[DD-PBE0 on HSE06 geometries] baddeleyite-type HfO2, substitutional zirconium impurity at the hafnium site paired with a substitutional yttrium impurity at the hafnium site, charge 0, spin 1/2, about C1 symmetry, nucleus: Hf with 7 O at 2.04 to 2.21 Å, 2.14 Å from the atom with the most spin (remark: the isotropic part lacks core polarization): ¹⁷⁷Hf Fermi contact hyperfine interaction = -17.5 MHz, ¹⁷⁷Hf anisotropic hyperfine parameter b (A∥ = a + 2b) = -0.74 MHz
[optB88-vdW//rev-vdW-DF2] adsorbed Cl atom on the Si-terminated CoSi2(111) surface precovered with 5.4 CH3/nm², 1.12 nm² cell (remark: the same calculation in rev-vdW-DF2 missed its lab check on clean surfaces; the surface itself rearranges; the layer rearranges into a lower form than its reference): ΔE_ads (negative for stable adsorption) = -3.75 eV, ΔΔE_ads vs. clean surface (positive = weaker binding) = -0.59 eV